{"formula": "Au/GaN(10-10) (single adatom, bare surface)", "xc": "transition-state theory on r2SCAN+rVV10", "remark": "this method missed its lab check on barriers", "rate per path of hopping in the second easiest direction (25 °C) [s⁻¹]": 0.33, "rate per path of hopping in the second easiest direction (100 °C) [s⁻¹]": 140, "rate per path of hopping in the second easiest direction (250 °C) [s⁻¹]": 140000, "rate per path of hopping in the second easiest direction (400 °C) [s⁻¹]": 6.3e+06}
{"formula": "Ir monomer on W(211)", "xc": "transition-state theory on RPBE with PBEsol's prefactor", "remark": "the same calculation in r2SCAN+rVV10 missed its lab check on barriers", "rate per path of hopping in the second easiest direction (25 °C) [s⁻¹]": 3.8e-09, "rate per path of hopping in the second easiest direction (100 °C) [s⁻¹]": 4.9e-05, "rate per path of hopping in the second easiest direction (250 °C) [s⁻¹]": 2.4, "rate per path of hopping in the second easiest direction (400 °C) [s⁻¹]": 940}
{"formula": "Ru monomer on Ir(110)", "xc": "transition-state theory on PBEsol", "remark": "the same calculation in r2SCAN+rVV10 missed its lab check on barriers; functionals disagree on its spin", "rate per path of hopping in the second easiest direction (25 °C) [s⁻¹]": 2.2e-17, "rate per path of hopping in the second easiest direction (100 °C) [s⁻¹]": 1.3e-11, "rate per path of hopping in the second easiest direction (250 °C) [s⁻¹]": 5e-05, "rate per path of hopping in the second easiest direction (400 °C) [s⁻¹]": 0.23}
{"formula": "one Au adatom on a bare (001)-oriented surface of the tetragonal W2N polymorph with the β-Mo2N crystal structure", "xc": "transition-state theory on RPBE with rev-vdW-DF2's prefactor", "remark": "the same calculation in r2SCAN+rVV10 missed its lab check on barriers; the surface is metastable, as it has a lower form", "rate per path of hopping in the second easiest direction (25 °C) [s⁻¹]": 52, "rate per path of hopping in the second easiest direction (100 °C) [s⁻¹]": 7400, "rate per path of hopping in the second easiest direction (250 °C) [s⁻¹]": 2.1e+06, "rate per path of hopping in the second easiest direction (400 °C) [s⁻¹]": 4.9e+07}
{"formula": "a single Pt adatom on Pt(110)-(1×2), with missing rows", "xc": "transition-state theory on RPBE with r2SCAN+rVV10's prefactor", "remark": "the same calculation in r2SCAN+rVV10 missed its lab check on barriers", "rate per path of hopping in the second easiest direction (25 °C) [s⁻¹]": 6.1e-08, "rate per path of hopping in the second easiest direction (100 °C) [s⁻¹]": 0.00054, "rate per path of hopping in the second easiest direction (250 °C) [s⁻¹]": 17, "rate per path of hopping in the second easiest direction (400 °C) [s⁻¹]": 5300}
{"formula": "isolated Ru adatom on Cu(110) under 1.5% biaxial compressive strain", "xc": "transition-state theory on r2SCAN+rVV10", "remark": "not checked against measurements", "rate per path of hopping in the second easiest direction (25 °C) [s⁻¹]": 2.4e-20, "rate per path of hopping in the second easiest direction (100 °C) [s⁻¹]": 7.4e-14, "rate per path of hopping in the second easiest direction (250 °C) [s⁻¹]": 1.9e-06, "rate per path of hopping in the second easiest direction (400 °C) [s⁻¹]": 0.024}
{"formula": "single F atom adsorbed on the distorted bare (100) surface of cubic TaN", "xc": "transition-state theory on rev-vdW-DF2", "remark": "the same calculation in r2SCAN+rVV10 missed its lab check on barriers; a soft, vacancy-free slab, unlike the real crystal", "rate per path of hopping in the second easiest direction (25 °C) [s⁻¹]": 3.3e-06, "rate per path of hopping in the second easiest direction (100 °C) [s⁻¹]": 0.014, "rate per path of hopping in the second easiest direction (250 °C) [s⁻¹]": 200, "rate per path of hopping in the second easiest direction (400 °C) [s⁻¹]": 40000}
{"formula": "Ni/AlN(10-10) (single adatom, bare surface)", "xc": "transition-state theory on PBEsol with r2SCAN+rVV10's prefactor", "remark": "the same calculation in r2SCAN+rVV10 missed its lab check on barriers; functionals disagree on its spin", "rate per path of hopping in the second easiest direction (25 °C) [s⁻¹]": 9.3e-14, "rate per path of hopping in the second easiest direction (100 °C) [s⁻¹]": 1.6e-08, "rate per path of hopping in the second easiest direction (250 °C) [s⁻¹]": 0.014, "rate per path of hopping in the second easiest direction (400 °C) [s⁻¹]": 29}
{"formula": "a single Ag adatom on Si(100)-(2×1), with one H on each dimer atom", "xc": "transition-state theory on rev-vdW-DF2 with r2SCAN+rVV10's prefactor", "remark": "the same calculation in r2SCAN+rVV10 missed its lab check on barriers; it lies within the top layers, so is no ordinary adatom", "rate per path of hopping in the second easiest direction (25 °C) [s⁻¹]": 18, "rate per path of hopping in the second easiest direction (100 °C) [s⁻¹]": 2800, "rate per path of hopping in the second easiest direction (250 °C) [s⁻¹]": 880000, "rate per path of hopping in the second easiest direction (400 °C) [s⁻¹]": 2.2e+07}
{"formula": "a single Cu adatom on bare β-Mo2N(001)", "xc": "transition-state theory on rev-vdW-DF2", "remark": "the same calculation in r2SCAN+rVV10 missed its lab check on barriers", "rate per path of hopping in the second easiest direction (25 °C) [s⁻¹]": 8e-06, "rate per path of hopping in the second easiest direction (100 °C) [s⁻¹]": 0.031, "rate per path of hopping in the second easiest direction (250 °C) [s⁻¹]": 390, "rate per path of hopping in the second easiest direction (400 °C) [s⁻¹]": 72000}
{"formula": "Cu/InAs(110) (single adatom, bare surface)", "xc": "transition-state theory on r2SCAN+rVV10", "remark": "this method missed its lab check on barriers; the adatom is metastable, as it's lower once it enters or rearranges the surface", "rate per path of hopping in the second easiest direction (25 °C) [s⁻¹]": 0.00013, "rate per path of hopping in the second easiest direction (100 °C) [s⁻¹]": 0.22, "rate per path of hopping in the second easiest direction (250 °C) [s⁻¹]": 1100, "rate per path of hopping in the second easiest direction (400 °C) [s⁻¹]": 130000}
{"formula": "Cu/InP(110) (single adatom, bare surface)", "xc": "transition-state theory on rev-vdW-DF2 with r2SCAN+rVV10's prefactor", "remark": "the same calculation in r2SCAN+rVV10 missed its lab check on barriers", "rate per path of hopping in the second easiest direction (25 °C) [s⁻¹]": 0.024, "rate per path of hopping in the second easiest direction (100 °C) [s⁻¹]": 15, "rate per path of hopping in the second easiest direction (250 °C) [s⁻¹]": 23000, "rate per path of hopping in the second easiest direction (400 °C) [s⁻¹]": 1.3e+06}